Simulation summary

compound	system	functional	remark	⁷¹Ga QCC (C_Q) [MHz]
amorphous InGaZnO4 of low density (5.24 g/cm³)	Ga atom (bonded to 4 O; 3.70 Å from the defect) at interstitial H (charge +1; as a hydroxyl; nearest metals Zn at 2.6 Å, In at 2.6 Å, In at 2.7 Å, Zn at 2.9 Å and Zn at 3.1 Å)	HSE06 on r2SCAN geometries	such values missed their lab check; a learned potential made the glass	20.0